Task: estimate the rev-vdW-DF2 result for an isolated sheet of CdI2-type iron dibromide (1 ML).
Answer: density of states within about 0.2 eV of the Fermi level 0.940 states/eV per atom, spin polarisation near the Fermi level -100 % and largest spin moment on one atom 3.452 μB

Task: estimate the MACE-MPA-0 (machine-learned potential) result for orthorhombic Fe2GeSi in No. 31.
Answer: volume 12.6 Å³/atom